Task: estimate the r2SCAN result for hexagonal La₃WO₆(BO₃) (space group No. 173).
Answer: shortest B–O distance 1.38 Å, shortest W–O distance 1.89 Å and shortest La–O distance 2.40 Å

Q: What does HSE06+SOC give for electrons in PdO2 (space group Pnnm)?
A: The peak thermoelectric power factor per relaxation time at 300 K is 28 ×10¹⁰ W/(m K² s), the peak thermoelectric power factor per relaxation time at 600 K is 70 ×10¹⁰ W/(m K² s) and the peak thermoelectric power factor per relaxation time at 900 K is 110 ×10¹⁰ W/(m K² s).

Q: What does r2SCAN give for HfTiO4 (space group I41/a)?
A: The maximum polar-mode LO frequency ωLO is 837 cm⁻¹.

Q: What does HSE06+SOC give for conduction electrons in tetragonal BaZnBi₂ (space group No. 139)?
A: The Seebeck coefficient α for a doping density of 1e+18/cm³ at 300 K is 38 uV/K, the Seebeck coefficient α for a doping density of 1e+19/cm³ at 300 K is 38 uV/K, the Seebeck coefficient α for a doping density of 1e+20/cm³ at 300 K is 29 uV/K and the Seebeck coefficient α for a doping density of 1e+21/cm³ at 300 K is -51 uV/K.